DFT results

1. H1 La1 O1 [R-3m], neutral interstitial lithium, 24-atom supercell, referenced to the pure elements: r2SCAN E_form 0.92 eV
2. Al3 Cu1 Ge2 Y3 [P31m], neutral missing aluminum atom, 27-atom supercell, referenced to the pure elements: r2SCAN E_form 1.51 eV
3. As4 Ni3 Pd1 Sr2 [P-4m2], neutral arsenic interstitial, 30-atom supercell, referenced to the pure elements: HSE06 (remark: doubtful: it includes the strain energy of another functional's geometry) E_form 1.62 eV
4. Ca1 S8 Sr1 Y4 [R3m], neutral strontium-on-yttrium antisite (6-fold site), 28-atom supercell, referenced to the pure elements: HSE06 (remark: doubtful: it includes the strain energy of another functional's geometry) E_form 3.30 eV
5. Ga3 Ni1 Sc3 Si2 [P31m], neutral missing scandium atom, 27-atom supercell, referenced to the pure elements: TM (remark: doubtful: it includes the strain energy of another functional's geometry) E_form 3.14 eV
6. Sb3 Sc1 Se4 Te2 [P1], neutral missing tellurium atom (site 1 of 2), 30-atom supercell, referenced to the pure elements: HSE06+D3(BJ) E_form 1.80 eV
7. Hf6 Ni1 Te2 [P31m], neutral missing hafnium atom (11-fold site), 27-atom supercell, referenced to the pure elements: SevenNet-l3i5 (machine-learned potential) E_form 0.83 eV
8. Al4 As7 Ga4 Sb1 [Cm], neutral missing gallium atom (site 2 of 4), 32-atom supercell, referenced to the pure elements: PBEsol E_form 2.49 eV
9. Cu3 Pt4 [R3], neutral missing platinum atom (site 1 of 2), Cu-rich limit, 28-atom supercell: PBEsol E_form 1.46 eV
10. Si15 Sn1 [P3m1], neutral missing silicon atom (site 11 of 15), Sn-rich limit, 64-atom supercell: AM05 (remark: doubtful: it includes the strain energy of another functional's geometry) E_form 2.71 eV
11. Al5 Ga1 [P-3m1], neutral missing gallium atom, Ga-rich limit, 24-atom supercell: PBEsol E_form 0.39 eV
12. Rb2ZnAsH [P21/m], neutral Rb vacancy (17-fold site), 30-atom cell, from the pure elements: r2SCAN E_form 2.28 eV